DFT results

Within PBE0-D3(BJ)/SMD//B3LYP-D4, the aqueous oxidation of the Si-C bond of Si(OH)3-CH2SiH3 (a cluster model of SiC or SiCO) by HO2⁻ (3 further explicit waters, etchant at 1 mol/L, multistep oxidation) (remark: this method missed its lab check) is found to have an effective activation Gibbs energy at 25 °C (maximum rise above the lowest preceding minimum, reactants included) of 114.5 kJ/mol and a log10 k (Eyring, per bond, k in s⁻¹, 25 °C, 1 M etchant) of -7.3.

Within DLPNO-CCSD(T)/CBS//B3LYP-D4 plus ωB97M-V/SMD solvation, the aqueous oxidation of the Si-Si bond of Si(OH)3-SiH3 (a cluster model of silicon) by H2O2 (2 further explicit waters, etchant at 1 mol/L, multistep oxidation) (remark: this method missed its lab check) is found to have an effective activation Gibbs energy at 25 °C (maximum rise above the lowest preceding minimum, reactants included) of 88.0 kJ/mol and a log10 k (Eyring, per bond, k in s⁻¹, 25 °C, 1 M etchant) of -2.6.

the aqueous Si-Si bond oxidation reaction Si(OH)₂F-SiH₃ + H₂O₂ (cluster model of silicon) (3 further explicit waters, etchant at 1 mol/L, multistep oxidation) was studied in DLPNO-CCSD(T)/CBS//B3LYP-D4 plus ωB97M-V/SMD solvation (remark: this method missed its lab check), where its effective activation Gibbs energy at 25 °C (maximum rise above the lowest preceding minimum, reactants included) equals 82.8 kJ/mol and its log10 k (Eyring, per bond, k in s⁻¹, 25 °C, 1 M etchant) equals -1.7.

the aqueous cleavage of the Si-O bond of Si(OH)3-OH by F⁻ with NH4⁺ (3 further explicit waters, etchant at 1 mol/L, its parts already together, associative path) was studied in PBE0-D3(BJ)/SMD//B3LYP-D4 (remark: this method missed its lab check), where its effective activation Gibbs energy at 25 °C (maximum rise above the lowest preceding minimum, reactants included) equals 56.9 kJ/mol and its log10 of the Eyring rate constant per bond (s⁻¹) at 25 °C and 1 M preassociated etchant equals 2.8.

Within r2SCAN-D4/SMD//B3LYP-D4, neutral Ge–Si bond hydrolysis in Ge(SiH₃)₂(OH)–SiH₃ (SiGe cluster model) in water (3 further explicit waters, in pure water, an alternative to the lowest path found, direct path with no adduct) (remark: this method missed its lab check; ωB97M-V's barriers for Ge and SiGe are far above those from measured etch rates) is found to have an effective activation Gibbs energy at 25 °C (maximum rise above the lowest preceding minimum, reactants included) of 160.0 kJ/mol.

Within PBE0-D3(BJ)/SMD//B3LYP-D4, the aqueous cleavage of the Si-N bond of Si(NHSiH3)2(OH)-NHSiH3 (a cluster model of silicon nitride) by HF with H3PO4 (3 further explicit waters, etchant at 1 mol/L, its parts already together, a second alternative to the lowest path found, associative path) (remark: this method missed its lab check; ωB97M-V's Si-N barriers are far below those from measured etch rates) is found to have an effective activation Gibbs energy at 25 °C (maximum rise above the lowest preceding minimum, reactants included) of 50.7 kJ/mol.

the aqueous cleavage of the Si-O bond of SiF3-OSi(CH3)3 (a cluster model of a silylated oxide or low-k film) by water (helped by H3PO4) (3 further explicit waters, etchant at 1 mol/L, associative path) was studied in PBE0-D3(BJ)/SMD//B3LYP-D4 (remark: this method missed its lab check), where its effective activation Gibbs energy at 25 °C (maximum rise above the lowest preceding minimum, reactants included) equals 58.9 kJ/mol and its log10 k (Eyring, per bond, k in s⁻¹, 25 °C, 1 M etchant) equals 2.5.

Within r2SCAN-D4/SMD//B3LYP-D4, the Ge–O bond-breaking reaction with two HF in aqueous etching of GeO₂, modeled by the Ge(OH)₃-OGe(OH)₃ cluster (3 further explicit waters, etchant at 1 mol/L, its parts already together, an alternative to the lowest path found, associative path) (remark: this method missed its lab check) is found to have an effective activation Gibbs energy at 25 °C (maximum rise above the lowest preceding minimum, reactants included) of 33.8 kJ/mol.

Within ωB97M-V/C-PCM//B3LYP-D4, the H₃PO₄-facilitated splitting of the Si–N linkage of Si(NH₂)₃-NHSi(NH₂)₃ (a molecular model of silicon nitride) by water in aqueous media (3 further explicit waters, etchant at 1 mol/L, associative path) (remark: this method missed its lab check; probably overstates the barrier, as another protonated group would leave first; ωB97M-V's Si-N barriers are far below those from measured etch rates) is found to have a Gibbs free energy barrier at 25 °C (largest rise from the reactants or any preceding minimum, including off-path minima) of 35.6 kJ/mol and a log10 k (Eyring, per bond, k in s⁻¹, 25 °C, 1 M etchant) of 6.6.

Within r2SCAN-D4/SMD//B3LYP-D4, the aqueous reaction of HF₂⁻ with [Ga(OH)₃-OSi(OH)₃]⁻ (a cluster representing a silicate of Ga) that breaks the Ga–O bond (3 further explicit waters, etchant at 1 mol/L, an alternative to the lowest path found, a path on which the metal first binds the new group) (remark: this method missed its lab check; continuum solvation is poor at so high a charge; the metal has fewer neighbors than in many solids, so may react far more easily than its film; the metal may hold too few waters; ωB97M-V's barriers on metals are below measured ones; forms with a further bridge, which can be much lower, were left out) is found to have an effective activation Gibbs energy at 25 °C (maximum rise above the lowest preceding minimum, reactants included) of 34.6 kJ/mol.

the splitting of the Si-H bond of the SiGe model compound Si(GeH₃)(SiH₃)(OH)-H by the F⁻ anion in water (3 further explicit waters, etchant at 1 mol/L, an alternative to the lowest path found, associative path) was studied in LC-ωPBE-D3(BJ)/SMD//B3LYP-D4 (remark: this method missed its lab check), where its effective activation Gibbs energy at 25 °C (maximum rise above the lowest preceding minimum, reactants included) equals 93.4 kJ/mol.

Within r2SCAN-D4/SMD//B3LYP-D4, aqueous-phase scission of the silicon–oxygen bond in Si(OSiH₃)₂F-OSiH₃ (a molecular model for SiO₂) by the F⁻ ion (3 further explicit waters, etchant at 1 mol/L, an alternative to the lowest path found, associative path) (remark: this method missed its lab check) is found to have an effective activation Gibbs energy at 25 °C (maximum rise above the lowest preceding minimum, reactants included) of 61.3 kJ/mol.

Within ωB97M-V/SMD//B3LYP-D4, the aqueous cleavage of the Si-H bond of Si-H at a corner of a ten-atom cage cut from silicon and capped with H, as on a (111) face (a cluster model of silicon) by F⁻ (3 further explicit waters, etchant at 1 mol/L, an alternative to the lowest path found, associative path) (remark: this method missed its lab check) is found to have an effective activation Gibbs energy at 25 °C (maximum rise above the lowest preceding minimum, reactants included) of 153.1 kJ/mol.

Within ωB97M-V/C-PCM//B3LYP-D4, the aqueous cleavage of the Si-O bond of Si(OH)2F-OSi(OH)3 (a cluster model of SiO2) by water (helped by F⁻) (3 further explicit waters, etchant at 1 mol/L, associative path) (remark: this method missed its lab check) is found to have an effective activation Gibbs energy at 25 °C (maximum rise above the lowest preceding minimum, reactants included) of 52.8 kJ/mol and a log10 k (Eyring, per bond, k in s⁻¹, 25 °C, 1 M etchant) of 3.5.

the breaking of the silicon-silicon bond in Si(SiH₃)(OH)F-SiH₃ (a molecular model of silicon) by the F⁻ ion in water (3 further explicit waters, etchant at 1 mol/L, an alternative to the lowest path found, associative path) was studied in PBE0-D3(BJ)/SMD//B3LYP-D4 (remark: this method missed its lab check), where its effective activation Gibbs energy at 25 °C (maximum rise above the lowest preceding minimum, reactants included) equals 51.0 kJ/mol.

the aqueous cleavage of the Al-O bond of [Al(OH)3-OSi(OH)3]⁻ (a cluster model of a silicate of Al) by F⁻ (3 further explicit waters, etchant at 1 mol/L, a path on which the metal first binds the new group) was studied in PBE0-D3(BJ)/SMD//B3LYP-D4 (remark: this method missed its lab check; continuum solvation is poor at so high a charge; the metal has fewer neighbors than in many solids, so may react far more easily than its film; the metal may hold too few waters; ωB97M-V's barriers on metals are below measured ones; forms with a further bridge, which can be much lower, were left out), where its effective activation Gibbs energy at 25 °C (maximum rise above the lowest preceding minimum, reactants included) equals 52.2 kJ/mol and its log10 k (Eyring, per bond, k in s⁻¹, 25 °C, 1 M etchant) equals 3.7.

the aqueous cleavage of the Si-O bond of Si(OSiH3)3-OH (a cluster model of SiO2) by H2F3⁻ (3 further explicit waters, etchant at 1 mol/L, an alternative to the lowest path found, associative path) was studied in ωB97M-V/SMD//B3LYP-D4 (remark: this method missed its lab check), where its effective activation Gibbs energy at 25 °C (maximum rise above the lowest preceding minimum, reactants included) equals 51.0 kJ/mol.

Within ωB97M-V/SMD//B3LYP-D4, the aqueous oxidation of the Si-Si bond of SiH2(OH)-SiH2BH3⁻ (a cluster model of boron-doped silicon) by H2O2 (3 further explicit waters, etchant at 1 mol/L, an alternative to the lowest path found, multistep oxidation) (remark: this method missed its lab check) is found to have an effective activation Gibbs energy at 25 °C (maximum rise above the lowest preceding minimum, reactants included) of 124.4 kJ/mol.

Within PBE0-D3(BJ)/SMD//B3LYP-D4, the aqueous cleavage of the Si-C bond of Si(OH)3-C≡CH (a cluster model of a low-k film, as made or after a plasma) by water (3 further explicit waters, in pure water, associative path) (remark: this method missed its lab check) is found to have an effective activation Gibbs energy at 25 °C (maximum rise above the lowest preceding minimum, reactants included) of 102.4 kJ/mol and a per-bond log10 TST rate (rate in s⁻¹) in water alone at T = 25 °C of -5.2.

Within DLPNO-CCSD(T)/CBS//B3LYP-D4 plus ωB97M-V/SMD solvation, the aqueous cleavage of the Si-Cl bond of Si(SiH3)3-Cl (a cluster model of silicon after a halogen's etch) by HF2⁻ (3 further explicit waters, etchant at 1 mol/L, an alternative to the lowest path found, associative path) (remark: this method missed its lab check; rough, as a constrained structure stands in for a saddle) is found to have an effective activation Gibbs energy at 25 °C (maximum rise above the lowest preceding minimum, reactants included) of 61.3 kJ/mol.

the wet-etch step in which aqueous F⁻ breaks the Ge-H bond of the germanium model cluster GeH(GeH₃)₂-H (3 further explicit waters, etchant at 1 mol/L, direct path with no adduct) was studied in DLPNO-CCSD(T)/CBS//B3LYP-D4 plus ωB97M-V/SMD solvation (remark: this method missed its lab check; ωB97M-V's barriers for Ge and SiGe are far above those from measured etch rates), where its effective activation Gibbs energy at 25 °C (maximum rise above the lowest preceding minimum, reactants included) equals 192.9 kJ/mol and its log10 k (Eyring, per bond, k in s⁻¹, 25 °C, 1 M etchant) equals -21.0.

Within ωB97M-V/SMD//B3LYP-D4, acid hydrolysis of the Si–C bond in the low-k organosilicate cluster model Si(OSiH₃)(OH)₂-CH₃ by aqueous H₃O⁺ (3 further explicit waters, etchant at 1 mol/L, an alternative to the lowest path found, direct path with no adduct) (remark: this method missed its lab check; probably too high, as the hydronium must stay beside the bond) is found to have an effective activation Gibbs energy at 25 °C (maximum rise above the lowest preceding minimum, reactants included) of 189.4 kJ/mol.

Within r2SCAN-D4/SMD//B3LYP-D4, the hydrolytic scission of the Si–N linkage of Si(NH₂)₂F-NHSiH₃, a molecular model of silicon nitride, facilitated by F⁻ in aqueous medium (3 further explicit waters, etchant at 1 mol/L, a second alternative to the lowest path found, associative path) (remark: this method missed its lab check; ωB97M-V's Si-N barriers are far below those from measured etch rates) is found to have an effective activation Gibbs energy at 25 °C (maximum rise above the lowest preceding minimum, reactants included) of 63.6 kJ/mol.

the aqueous cleavage of the Si-O bond of Si(OSiH3)(OH)2-OSiH3 (a cluster model of SiO2) by water (helped by H2SO4) (3 further explicit waters, etchant at 1 mol/L, its parts already together, associative path) was studied in PBE0-D3(BJ)/SMD//B3LYP-D4 (remark: this method missed its lab check), where its effective activation Gibbs energy at 25 °C (maximum rise above the lowest preceding minimum, reactants included) equals 73.8 kJ/mol and its log10 of the Eyring rate constant per bond (s⁻¹) at 25 °C and 1 M preassociated etchant equals -0.1.